First-principles data

According to DFT (PBEsol), Ga3InP3As [No. 160] (remark: without LO-TO splitting) has a top optical phonon of 362 cm⁻¹. At the CAM-B3LYP+SOC level, AlCuSTe [No. 9] (+2% biaxial strain in the (001) plane) shows a theoretical band gap of 5.06 eV. According to hybrid DFT (HSE06), GaAgCa2 [No. 225] has an energy of formation of -0.34 eV per atom. According to hybrid DFT (HSE06), CaFe2Si2 [I4/mmm] (-2% uniaxial strain along [100]) (remark: doubtful; without LO-TO splitting) has a top optical phonon of 362 cm⁻¹. According to OFR2, ZrTi2C [No. 194] has a volume of 15.4 Å³ per atom. According to DFT (r2SCAN), osmium tetraphosphide [No. 20] has a lowest optical phonon at the zone centre (negative if imaginary) of 130.4 cm⁻¹, a mean electronic relative permittivity of 15.78 and a long-wavelength refractive index (mean over directions) of 3.973. At the DFT (PBEsol) level, Sn2Li2KCsS4 [No. 8] shows an energy of formation of -0.98 eV per atom. According to DFT (PBEsol), CuScBaSe3 [No. 63] (remark: doubtful) has a mean electronic relative permittivity of 9.215, a mean lattice thermal conductivity at 300 K of 2.408 W/(m K), a mean lattice thermal conductivity at 300 K with a single isotope of each element of 2.432 W/(m K) and a long-wavelength refractive index (mean over directions) of 3.036. At the hybrid DFT (HSE06) level, Nb2GaC MAX phase [P63/mmc] (remark: doubtful: it includes the strain energy of another functional's geometry) shows an energy relative to the R3m structure of -3.96 meV/atom. At the hybrid DFT (HSE06) level, GePb2Te3 [No. 164] (at 6 GPa) shows a lowest optical phonon at the zone centre (negative if imaginary) of 51.33 cm⁻¹. At the vdW-DF-cx level, Cu2AgPSe4 [No. 121] shows a volume of 21.9 Å³ per atom. At the hybrid DFT (HSE06) level, MnInNO [Pmc21] (on the lattice of MgInNO) shows a net moment of 1.25 μB per atom. According to DFT (r2SCAN), TlKS2 [No. 140] has an energy of formation of -0.80 eV per atom. At the HSEsol level, Cd6HgSe3Te4 [R3m] shows a mean electron mass of 0.08 electron masses. According to HSE06+D3(BJ), MgZnHgCl6 [Cm] has a volume of 22.6 Å³ per atom. According to DFT (r2SCAN), CrTa5 [No. 164] has a lowest optical phonon at the zone centre (negative if imaginary) of 103.9 cm⁻¹. At the DFT (PBEsol) level, Al2CuPt3 [No. 156] shows a density of states within about 0.2 eV of the Fermi level of 0.482 states/eV per atom, a shear modulus (Hill average) of 52.40 GPa, a Young's modulus (Hill average) of 143.4 GPa, an elastic constant C11 of 254.8 GPa, an elastic constant C12 of 140.6 GPa and an elastic constant C13 of 129.6 GPa. According to GW (G0W0@PBEsol), MgCs2C2O6 [No. 166] has a theoretical band gap of 5.35 eV. According to DFT (r2SCAN), PtFe7 [No. 229] (on the lattice of Fe7Ni) has a density of states within about 0.2 eV of the Fermi level of 0.315 states/eV per atom, a spin polarisation near the Fermi level of -23.47 % and a largest spin moment on one atom of 2.872 μB. According to LAK, SnAgPdHf [No. 216] has a density of states within about 0.2 eV of the Fermi level of 0.346 states/eV per atom and a mean Fermi velocity of 7.124 10⁵ m/s. According to DFT (PBEsol), Ti2PtNiGe2 [R3m] (-1% uniaxial strain along [0001]) (remark: doubtful) has a mean electronic relative permittivity of 20.81 and a long-wavelength refractive index (mean over directions) of 4.562. According to SevenNet-l3i5 (machine-learned potential), AlHf2 [No. 194] has an elastic constant C44 of 25.62 GPa, a Poisson's ratio (Hill average) of 0.353, a longitudinal speed of sound in a polycrystal of 3.769 km/s, a transverse speed of sound in a polycrystal of 1.795 km/s and an elastic Debye temperature of 222.0 K. According to DFT (PBEsol), NaGeAs [No. 186] has a shear modulus (Hill average) of 23.73 GPa, a Young's modulus (Hill average) of 58.67 GPa, an elastic constant C11 of 91.29 GPa, an elastic constant C12 of 20.86 GPa and an elastic constant C13 of 17.95 GPa. According to DFT (PBEsol), MoMn5 [C2/m] (remark: without LO-TO splitting) has a top optical phonon of 293 cm⁻¹. At the PET-OMat-S (machine-learned potential) level, GaAgGeSe4 [No. 82] shows a volume of 26.4 Å³ per atom. At the DFT (r2SCAN) level, Sn4Ge2Si3C3 [Cm] shows a mean distance from Ge to its nearest neighbour of 2.061 Å and a mean distance from Sn to its nearest neighbour of 2.283 Å. According to DFT (PBEsol), Be2LiGaSe4 [I-42m] has a static permittivity of 8.7. At the DFT (PBEsol) level, Si4GeC3 [No. 215] (-0.8% biaxial strain in the (001) plane) shows a lowest optical phonon at the zone centre (negative if imaginary) of 196.6 cm⁻¹. At the CHGNet 0.3.0 (machine-learned potential) level, Ba2Bi2O2S3 [C2/m] (-2.25% biaxial strain in the (100) plane, other dimensions held) shows an energy relative to the unstrained cell of 3.632 meV/atom and a mean in-plane stress, positive in tension of -1.171 GPa. According to rev-vdW-DF2, Nb4CN3 [No. 35] has a density of states within about 0.2 eV of the Fermi level of 0.413 states/eV per atom. At the DFT (r2SCAN) level, Zn3MgS3Te [No. 156] shows a mean electron mass of 0.19 electron masses. According to DFT (r2SCAN), Ga4N2PAs [No. 160] (on the lattice of Al4N2PAs) has a mean distance to the nearest neighbour of 2.056 Å and a mean distance from the Ga site to its first shell of neighbours of 2.047 Å.